Calculations on the gas-phase reaction VHCl3 → VCl3 + H with a collision-limit estimate on PBE0-D3(BJ) (remark: not checked against measurements) yield a log10 of an upper bound on the high-pressure rate constant in s⁻¹ (200 °C) of -1.8, a log10 of an upper bound on the high-pressure rate constant in s⁻¹ (300 °C) of 1.3 and a log10 of an upper bound on the high-pressure rate constant in s⁻¹ (400 °C) of 3.5.

Calculations on the gas-phase reaction LaEtCl2 → LaCl2 + Et with a collision-limit estimate on ωB97M(2)//PBE0-D3(BJ) (remark: not checked against measurements) yield a log10 of an upper bound on the high-pressure rate constant in s⁻¹ (200 °C) of -10.7, a log10 of an upper bound on the high-pressure rate constant in s⁻¹ (300 °C) of -5.5 and a log10 of an upper bound on the high-pressure rate constant in s⁻¹ (400 °C) of -1.8.